{"compound": "CsKRb2Mg4P4", "space_group": "I4mm", "system": "+2% (100) biaxial strain", "method": "r2SCAN+D3(BJ)-ATM", "volume per atom [Å³ per atom]": 27}
{"compound": "ScRhPt2", "space_group": "P4/mmm", "method": "LDA", "volume per atom [Å³ per atom]": 15}
{"compound": "MgCdZnSe3", "space_group": "Cm", "method": "r2SCAN", "volume per atom [Å³ per atom]": 26}
{"compound": "Hg2Cd2Se3Te", "space_group": "Pm", "method": "r2SCAN", "volume per atom [Å³ per atom]": 31}